First-principles data

crystal, case, theory, remark, result
fluorine-terminated m-HfO2(-111) with a F surface density of 18.3 nm⁻², "ligand transfer F* + BCl3 → Cl* + BFCl2, which hands Cl to a top Hf atom (originally bonded to 5 F and 3 O; already with 2 Cl in place of as many F; already 2.8 Å from its original site), surface unit cell of 1.31 nm²", r²SCAN+rVV10, "other bonds change too; the starting surface has a lower form; the surface is metastable, as it has a lower form", "Cl-Hf distance at the transition state (a bond that the reaction forms) 2.45 Å; B-F distance at the transition state (a bond that the reaction forms) 1.40 Å; B-Cl distance at the transition state (a bond that the reaction breaks) 2.37 Å; F-Hf distance at the transition state (a bond that the reaction breaks, shorter of two) 2.26 Å; F-Hf distance at the transition state (a bond that the reaction breaks, longer of two) 3.66 Å; lower bound on the transition state's imaginary frequency 118 cm-1"
HfF4(100) with a single extra HfF4 formula unit, "ligand transfer F* + SiHCl(CH3)2 → Cl* + SiHF(CH3)2, which hands Cl to the added Hf atom (originally bonded to 6 F), surface unit cell of 1.52 nm²", r²SCAN+rVV10, -, Cl-Hf distance at the transition state (a bond that the reaction forms) 2.50 Å; Si-F distance at the transition state (a bond that the reaction forms) 1.96 Å; Si-Cl distance at the transition state (a bond that the reaction breaks) 2.46 Å; F-Hf distance at the transition state (a bond that the reaction breaks) 2.05 Å; lower bound on the transition state's imaginary frequency 180 cm-1